Computed values

HISS predicts that O-deficient site (V_O) with 2 F added, close to the monoclinic HfO2(001)/a-SiO2 interface (d_int = 0.6 Å (in a-SiO2, from interface #1)) (remark: one site in one model; not checked against measurements) has a passivation reaction energy (negative if exothermic) exchanging atoms with F2 molecules (Fermi level at mid-gap of monoclinic HfO2) of -6.91 eV and a passivation reaction energy (negative if exothermic) from 2 HF, releasing H2 (Fermi level at mid-gap of monoclinic HfO2) of -0.82 eV.

DFT-r2SCAN predicts that C on O's site with added F near the interface of amorphous SiO2 on amorphous InGaZnO4 (model 2) (6.6 Å into the amorphous InGaZnO4 from interface 1) (remark: one site in one model; includes a wider rearrangement of the stack; an unsure charge correction; not checked against measurements) has a DFT reaction energy of passivation against F2 molecules, EF at mid-gap in amorphous InGaZnO4 (negative values exothermic) of -2.13 eV and a passivation reaction energy with HF as source and 1/2 H2 as by-product, EF at mid-gap of amorphous InGaZnO4 (negative if exothermic) of 0.68 eV.

HISS gives an N dangling bond (backed by two Si) with added F near the interface of Si2N2O on Si(001) (4.6 Å into the amorphous Si2N2O from interface 1) (remark: one site in one model; the site was built around H, so may be tight; a lower structure may be missing; not checked against measurements) a passivation reaction energy ΔEr (products minus reactants, F2 molecules as the atom reservoir, EF at mid-gap of Si) of -1.12 eV and a HF passivation energy E_pass with 1/2 H2 evolved (EF = Ev + Eg/2 of Si, exothermic if negative) of 1.92 eV.

HISS predicts that near-interfacial V_O defect with one F atom added, a-ZrO2 on a-Al2O3 (d_int = 0.1 Å (in a-Al2O3, from interface #1)) (remark: one site in one model; the defect moves or rebonds away from this site; a lower structure may be missing; includes a wider rearrangement of the stack; not checked against measurements) has a DFT reaction energy of passivation against F2 molecules, EF at mid-gap in amorphous ZrO2 (negative values exothermic) of -2.92 eV and a passivation reaction energy with HF as source and 1/2 H2 as by-product, EF at mid-gap of amorphous ZrO2 (negative if exothermic) of 0.12 eV.